{"formula": "willemite-II Si3N4", "case": "biaxial ε_∥ = +0.5%, (001) plane", "xc": "DFT-r2SCAN", "remark": "doubtful", "directionally averaged hole effective mass (harmonic mean) [m0]": 1.332}